Simulation summary

## hexagonal LuNbSe4 (space group P-6m2, hexagonal)
optB88-vdW results
volume: 25 Å³ per atom

## rhombohedral In4NAs3 (space group R3m, rhombohedral), +2.4% (10-10) biaxial strain, out-of-plane dimension fixed
LDA results
mean distance to the nearest neighbour: 2.452 Å
shortest distance from N to its first shell of neighbours: 2.156 Å
longest distance from N to its first shell of neighbours: 2.463 Å

## TbN (space group Fm-3m)
revTPSS results
calculated band gap: 0.0 eV

## orthorhombic Ge3Si5 (space group Pmm2, orthorhombic), +3% (001) biaxial strain, out-of-plane dimension fixed
PBE0 results
remark: doubtful: the step to a band edge, which was taken from another method's bands, may not hold here
calculated band gap: 1.5 eV

## demicheleite-(Cl) (BiSCl), +1% (001) biaxial strain, out-of-plane dimension fixed
PBE0@PBE results
calculated smallest direct gap: 3.274 eV
measured: unstrained BiSCl (SbSI type, Pnma): band gap = 1.89 eV

## LaOBiS2, two-dimensional structure, strained -0.8% along both in-plane axes
GGA-PBE results
ionization potential: 5.2 eV

## trigonal Pb3S2Se (space group P3m1, trigonal)
GGA-PBE results
hole mass (harmonic mean over directions): 0.620 m_e

## orthorhombic Ag6ZnSi (space group Pmm2, orthorhombic)
WC results
calculated band gap: 0.0 eV

## cubic SnSi3Ge4 (space group P-43m, cubic), -1% equibiaxial strain in (001)
GGA-PBE results
calculated smallest direct gap: 0.255 eV

## tetragonal Ge3C (space group P-4m2, tetragonal), shear strain of +3.6% between the [100] and [001] directions
GGA-PBE results
mean distance to the nearest neighbour: 2.176 Å
shortest distance from C to its first shell of neighbours: 2.103 Å
longest distance from C to its first shell of neighbours: 2.144 Å

## Mo3S4Se2, sheet, -1% biaxial strain in its plane
LDA results
calculated smallest direct gap: 1.911 eV

## monoclinic LiAgCuS2 (space group C2/m, monoclinic), fixed LiAgCuSe2 cell
GGA-PBEsol results
density of states within about 0.2 eV of the Fermi level: 0.328 states/eV per atom